cleavage of the N,N'-dimethylacetamidinate ligand from AlH(Me-amd) adsorbed on Ir(111) (both fragments remaining adsorbed), Me-amd: N,N'-dimethylacetamidinate | r2SCAN+rVV10//rev-vdW-DF2 (remark: this method puts whole depositions too far uphill; a bond is so stretched that an adsorbate may be little more than its pieces) | ΔE_rxn (species adsorbed separately): 0.53 eV
H-transfer step from adsorbed CH₃C(CH₃)O to the Ru(0001) surface, CH₃C(CH₃)O* → CH₃C(CH₂)O* + H* | RPBE//rev-vdW-DF2 (remark: not checked against measurements) | ΔE_rxn (species adsorbed separately): -0.49 eV
F-transfer step from adsorbed MoOF₂ to the Mo(111) surface, MoOF₂* → MoOF* + F* | r2SCAN+rVV10//rev-vdW-DF2 (remark: this method puts whole depositions too far uphill) | ΔE_rxn (species adsorbed separately): 0.22 eV
amorphous Al₂O₃ with 7.2 OH/nm², reaction C4H12NSi* + H2O → C4H13NOSi + H* at a full inhibitor layer of bis(dimethylamino)dimethylsilane (bound by SiMe2(NMe2)2 + H* → SiC4H12N* + C2H7N; 1.8 per nm²), A = 1.11 nm² per cell | optB88-vdW//r2SCAN+rVV10 (remark: r2SCAN+rVV10 missed its lab check on layers' densities and losses; one patch of a glass that a learned potential made; the slab has a lower form) | adsorbed-product state energy with respect to the isolated reactants: 0.42 eV | overall energy change of reaction from isolated reactants to isolated products: 1.34 eV | E(separated products) − E(separated reactants), with the surface annealed: 1.17 eV | byproduct desorption energy, E_des: 0.92 eV
Si(100) (2×1) dimer surface, one OH and one H per dimer, OH on the same-side atom of successive dimers, reaction O-H* + O-Si(SiCl3)Cl2* → (O)2Si(SiCl3)Cl* + HCl (later ligand exchange; following O-H* + Si2Cl6 → O-Si(SiCl3)Cl2* + HCl; the grafted Si is bonded to one O of the surface; SiCl3 = trichlorosilyl), A = 1.18 nm² per surface cell | RPBE//r2SCAN+rVV10 (remark: not checked against measurements) | reaction energy to the separated products at the best site found: 0.25 eV
clean TiC (100) facet, reaction BuSH → C4H9S* + H* (by C-H scission; BuSH = butanethiol), A = 1.21 nm² per cell | r2SCAN+rVV10 (remark: not checked against measurements) | adsorbed-product state energy with respect to the isolated reactants: 0.04 eV
methylated amorphous SiO2 (a model of SiOCH), with 2.8 Si-CH3 and 1.4 OH per nm², reaction imidazole → N2C3H3* + H* (by N-H scission, opening one of the surface's Si-O bonds), 1.45 nm² cell | optB88-vdW//r2SCAN+rVV10 (remark: not checked against measurements; one patch of a glass that a learned potential made; the slab may have a lower form) | adsorbed-product state energy with respect to the isolated reactants: 0.80 eV
the reaction Rh(MeCp)(chd)* → Rh(cyclo[CH2CHCHCHCHCH])(MeCp)* + H* on Rh(111), chd: 1,3-cyclohexadiene | rev-vdW-DF2 (remark: this method puts whole depositions too far uphill) | ΔE_rxn (species adsorbed separately): -2.38 eV